Computed values

crystal, space group, system, functional, remark, result, experiment
titanium dioxide, C2/m, -, r2SCAN meta-GGA, -, bulk modulus 195 GPa, TiO2 (phase not stated): bulk modulus = 214 GPa (adiabatic)
Sc3Ni7B2, R-3m, "(11-26) face, no spin", r2SCAN meta-GGA, -, workfunction 4.06 eV, -
LaY(BO3)2, R-3, -, "PBEsol, at the ground state's structure", -, estimated depth of the Ce³⁺ 5d level below the conduction band edge 0.92 eV, -
Rh2InGa, P4/mmm, -, r²SCAN+rVV10, -, calculated density 10.93 g/cm³; decomposition energy (negative if stable) 9 meV atom⁻¹; cohesive energy per atom 4.96 eV/atom; electronic density of states at the Fermi level N(EF) 0.30 per eV per atom, -
titanium nitride fluoride, Pmmn, -, vdW-DF-cx, -, magnetization M 0.00 Bohr magnetons per atom, -
RbNaLi6Si8O20, P1, -, r²SCAN+rVV10, -, calculated density 2.46 g/cm³; decomposition energy (negative if stable) 77 meV atom⁻¹; cohesive energy per atom 5.75 eV/atom, -
Hf6OsTe2, P-62m, -, GGA-PBEsol, -, ΔHf -0.48 eV/atom, -
BaB4O7, Pnma, -, r2SCAN meta-GGA, -, shear modulus 127 GPa; Young's modulus 307 GPa, -
RaTi3Bi5, P6/mmm, -, r²SCAN+rVV10, -, average volume per atom 28.9 Å³ per atom, -
Ni7Te4, Immm, -, r2SCAN meta-GGA, -, ΔHf 0.03 eV/atom, -
Ti2Cr2ZnSi7, C2/c, (001) face, r2SCAN meta-GGA, -, surface energy σ 1.43 J/m2, -
Sc2ZrTlP2S2, R-3m, (0001) face, r2SCAN meta-GGA, "on the first side of (0001), next to S and Sc", r2SCAN dissociative adsorption energy of H2 (adjacent fragments) 1.67 eV, -
Zn2In2Te5, C2, -, r²SCAN+rVV10, -, theoretical band gap Eg 1.35 eV, -
Co2Ge3, P-3m1, -, r2SCAN meta-GGA, the magnetic order is undecided, largest local moment 0.07 μ_B; μ0M 0.02 T; absolute value of the spin polarization at EF 19 %; energy gain of the FM state over the most stable alternative spin configuration 0.0 meV per magnetic atom, -
boron subphosphide, R-3m, -, HSE06+D3, -, theoretical band gap Eg 3.29 eV, "band gap = 3.3 eV (boron carbide type, 300 K, indirect, E perpendicular to c, optical absorption)"
RbNaTeO3, P21/c, -, HSE06 hybrid DFT, -, theoretical smallest valence-to-conduction band separation at the same k-point 4.90 eV, -
CaSn(BO3)2, R-3, "neutral O vacancy (VO), O-rich", r2SCAN meta-GGA, -, energy of formation 5.52 eV, -
U2Tc3Si5, P4/mnc, -, r2SCAN meta-GGA, the magnetic order is undecided, largest local moment 2.05 μ_B; μ0M 0.00 T; absolute value of the spin polarization at EF 0.00 %; energy gain of the FM state over the most stable alternative spin configuration -4 meV per magnetic atom, -
MnFeNi4Rh2, P4mm, -, r2SCAN meta-GGA, -, ΔHf -0.09 eV/atom, -
irarsite (IrAsS), P213, (100) face, RPBE, -, adsorption energy of atomic hydrogen at the GGA-RPBE level -0.37 eV, -
Mg3Zn16AlO(OH)20F19, P1, (011) face, r2SCAN meta-GGA, -, surface energy σ 0.70 J/m2, -
CoPt2, I4/mmm, "(001) face, slab: large", RPBE, -, adsorption energy of atomic hydrogen at the GGA-RPBE level -0.23 eV; CO adsorption energy (RPBE) -1.17 eV; RPBE-calculated ΔE_ads(H) − ΔE_ads(CO) 0.93 eV, -
Sc3Hf2TiC4, P-3m1, -, DFT-LDA, -, calculated density 6.88 g/cm³; decomposition energy (negative if stable) 32 meV atom⁻¹; electronic density of states at the Fermi level N(EF) 0.56 per eV per atom, -
MgPdAl, Pnma, "(001) surface, sites: 2", "RPA, on RPBE's structures", -, hydrogen adsorption energy in the random phase approximation -0.27 eV; CO adsorption energy (RPA) -0.44 eV; E_ads(H) − E_ads(CO) (RPA) 0.17 eV, -